Simulation summary

compound	space group	system	functional	V/N [A^3/atom]
BST 50/50	Amm2	uniaxial strain ε = +0.5% along [100]	PET-MAD-S 1.6 (machine-learned potential)	12